* Rb4HCl3 (Cmmm), at 4 GPa: r²SCAN+D3(BJ)-ATM calculated band gap 4.53 eV
* GaAl2NP2 (P3m1), +0.5% biaxial strain in the (0001) plane: r²SCANh calculated band gap 1.04 eV